Simulation summary

- Au grown on −2%-strained Pd(100) at 470 K and a deposition rate of 100 ML/s: PBE barriers and bonds in kinetic Monte Carlo log10 of the islands per cm² 12.61, seed left bare at 1 ML 4.76 %
- Cu grown on −2%-strained Pd(100) at 400 K and a deposition rate of 2 ML/s: PBE barriers and bonds in kinetic Monte Carlo log10 of the islands per cm² 12.88, seed left bare at 1 ML 0.796 %
- Pd overlayer formed on Rh(100) at T = 410 K and F = 0.5 ML s⁻¹: PBE barriers and bonds in kinetic Monte Carlo log10 of the islands per cm² 12.83, seed left bare at 1 ML 18.7 %
- Cu/Cu(100) at 380 K and 1.5 ML/s: PBE barriers and bonds in kinetic Monte Carlo log10 of the islands per cm² 12.73, seed left bare at 1 ML 8.64 %
- Ag on Pd(100) at +2% strain, at 428 K and 100 ML/s: PBE barriers and bonds in kinetic Monte Carlo log10 of the islands per cm² 12.77, seed left bare at 1 ML 4.44 %
- Al on Al(100), at 270 K and 0.17 ML/s: PBE barriers and bonds in kinetic Monte Carlo log10 of the islands per cm² 12.64, seed left bare at 1 ML 3.10 %
- Rh on Rh(100), at 700 K and 10 ML/s: PBE barriers and bonds in kinetic Monte Carlo log10 of the islands per cm² 12.68, seed left bare at 1 ML 9.47 %
- Cu overlayer formed on Rh(100) at T = 440 K and F = 0.2 ML s⁻¹: PBE barriers and bonds in kinetic Monte Carlo log10 of the islands per cm² 12.06, seed left bare at 1 ML 8.14 %
- Ag/Ag(100) at 390 K and 100 ML/s: PBE barriers and bonds in kinetic Monte Carlo log10 of the islands per cm² 12.72, seed left bare at 1 ML 7.73 %